{"compound": "CBrI(CH3)(CN) structure", "method": "PBE-D3", "molar lattice energy [kJ/mol]": 72.1, "volume per mole [cm³/mol]": 94.2}